DFT results

According to PBEsol, CdSe [Fm-3m] (-1.5% uniaxial strain along [001]) has a calculated band gap E_g of 0.0 eV. Measurements on unstrained CdSe (hexagonal, P63mc) find a band gap of 1.74 eV.
At the PBEsol level, InAu2Sm2 [Cmmm] shows a calculated band gap E_g of 0.0 eV.
At the WC level, CoAgS2 [P6_3/mmc] (on the lattice of AgMnS2) shows a calculated band gap E_g of 0.0 eV.
At the PBEsol level, ordered Pd4Se0.5S0.5 [P-4] (+0.8% uniaxial strain along [100]) shows a calculated band gap E_g of 0.0 eV.
At the HSE06+D3 level, C6H5NO2 [P-1] (at 2 GPa) (remark: doubtful: two programs disagree under rVV10) shows a calculated band gap E_g of 4.3 eV.
According to MS-B86bl, Pt3Mo [P6_3/mmc] has a calculated band gap E_g of 0.0 eV.
According to r2SCAN, orthorhombic-I hafnium dioxide [Pbca] (-1% uniaxial strain along [100]) has a calculated band gap E_g of 4.9 eV. Measurements on unstrained HfO2 (phase not stated) find a band gap of 5.65 eV (indirect).
According to DD-r2SCANH, kyanite (Al2SiO5) (-1% biaxial strain in the (001) plane) (remark: doubtful: a label or description may not fit the structure that was computed) has a calculated band gap E_g of 9.9 eV. In experiments on unstrained Al2SiO5 (kyanite, P-1), the band gap is 9.4 eV (300 K, normal-incidence specular reflectance).